Computed values

r2SCAN on r2SCAN+rVV10 geometries gives adsorbed atomic Br on ruthenium (0001) bearing a complete H adlayer in the fcc positions (0.99 nm⁻² coverage) (remark: a bond of the surface opens) an electron work function (EWF) with adsorbate of 4.87 eV.

r2SCAN+rVV10 gives the reaction GaI* + F* + HI(g) → GaI2* + HF(g) at a top Ga atom (originally bonded to 5 F) on 5-coordinated surface site of GaF3 (01-12) (2.01 nm² surface cell) (remark: not checked against measurements; a state may be metastable) a reaction energy of the ligand's uptake of 0.11 eV.

ωB97M-V//r2SCAN+rVV10 predicts that AlMe2Cl adsorbed on bare monoclinic HfO2(001) (coverage 0.95 per nm², intact) (remark: not checked against measurements; the surface is metastable, as it has a lower form; a bond of the surface opens) has an adsorption energy relative to ½ [AlMe2Cl]2 of -2.70 eV.

ωB97M-V//ωB97X-D3(BJ) predicts that the reaction SiClBrI(g) + e⁻ → SiBrI(g) + Cl⁻(g) (remark: not checked against measurements) has a thermodynamic energy threshold E_thr at 0 K of -0.77 eV.